Q: What does transition-state theory on rev-vdW-DF2 on r2SCAN+rVV10 geometries give for one Kr atom in amorphous Nb2O5 (remark: not checked against measurements; a learned potential made the glass; uncertain by an order of magnitude or more; a real film may be far more permeable; in some cells one of the path's saddles is unconfirmed, so the barrier may be too low, or the gas only turns or shifts at the saddle)?
A: The log10 of the permeability in mol/(m s Pa) (dilute gas, 25 °C, median over 5 cells) is -59.3, the log10 of the permeability in mol/(m s Pa) (dilute gas, 200 °C, median over 5 cells) is -42.7 and the log10 of the permeability in mol/(m s Pa) (dilute gas, 400 °C, median over 5 cells) is -34.3.

Task: estimate the transition-state theory on r2SCAN+rVV10 result for one NH3 molecule in GeS$_2$ in non-crystalline form (bottleneck geometry for a single cell: centre to nearest atom of the empty glass 2.67 Å, shortest guest–glass separation H···S 2.60 Å) (remark: not checked against measurements; a learned potential made the glass; one of the path's saddles is unconfirmed, so the barrier may be too low; a lower path may be missing; uncertain by an order of magnitude or more; a real film may be far more permeable).
Answer: log10 of the permeability in mol/(m s Pa) (that cell's, dilute gas, 200 °C) -14.8 and log10 of the permeability in mol/(m s Pa) (that cell's, dilute gas, 400 °C) -14.6

Q: What does transition-state theory on PBE0-D3(BJ) on r2SCAN+rVV10 geometries give for one Ne atom in ZrSiO$_4$ in non-crystalline form (remark: not checked against measurements; a learned potential made the glass; uncertain by an order of magnitude or more; a real film may be far more permeable)?
A: The log10 of the permeability in mol/(m s Pa) (dilute gas, 25 °C, median over 5 cells) is -35.2, the log10 of the permeability in mol/(m s Pa) (dilute gas, 200 °C, median over 5 cells) is -27.3, the log10 of the permeability in mol/(m s Pa) (dilute gas, 400 °C, median over 5 cells) is -23.2 and the log10 of the permeability in mol/(m s Pa) (dilute gas, 900 °C, median over 5 cells) is -19.1.

Task: estimate the transition-state theory on r2SCAN+rVV10 result for one H2 molecule in Y$_2$O$_3$ in non-crystalline form (remark: not checked against measurements; a learned potential made the glass; for the intact gas, which may also react with the glass; uncertain by an order of magnitude or more; a real film may be far more permeable; in some cells counted from a lower form of the glass, or a lower path may be missing).
Answer: log10 of the permeability in mol/(m s Pa) (dilute gas, 25 °C, median over 5 cells) -42.0, log10 of the permeability in mol/(m s Pa) (dilute gas, 200 °C, median over 5 cells) -31.5 and log10 of the permeability in mol/(m s Pa) (dilute gas, 400 °C, median over 5 cells) -26.3

Q: What does transition-state theory on r2SCAN+rVV10 give for one NO molecule in amorphous TiSi2O6 (remark: not checked against measurements; a learned potential made the glass; the search can miss sites where the gas takes an electron or reacts; may hold only below about 10^5 Pa; uncertain by an order of magnitude or more; a real film may be far more permeable; in some cells the top is approximate, as no saddle converged)?
A: The log10 of the permeability in mol/(m s Pa) (dilute gas, 25 °C, median over 5 cells) is -28.1.

Task: estimate the transition-state theory on r2SCAN on r2SCAN+rVV10 geometries result for one CO2 molecule in GeSe$_2$ in non-crystalline form (remark: not checked against measurements; a learned potential made the glass; may hold only below about 10^5 Pa; uncertain by an order of magnitude or more; a real film may be far more permeable; in some cells counted from a lower form of the glass, or the top is approximate, as no saddle converged).
Answer: log10 of the permeability in mol/(m s Pa) (dilute gas, 25 °C, median over 5 cells) -28.6